r2SCAN-D4//ωB97X-D3(BJ) predicts that gaseous Pt(NH2)3Cp (remark: a ground state's spin is unsure) has an energy of the triplet relative to the singlet of -13.5 kJ/mol. r2SCAN-D4//ωB97X-D3(BJ) predicts that gaseous Pt(NH2)3F3 (remark: spin-contaminated) has an energy of the triplet relative to the singlet of 36.0 kJ/mol. PBE0-D3(BJ)//ωB97X-D3(BJ) gives gaseous Mo(NHSiH2NHSiH2N(CH3)2)(N(CH3)2)3 an energy of the triplet relative to the singlet of 26.1 kJ/mol. PBE0-D3(BJ)//ωB97X-D3(BJ) predicts that gaseous Rh(NH2)2Cl has an energy of the triplet relative to the singlet of 40.6 kJ/mol.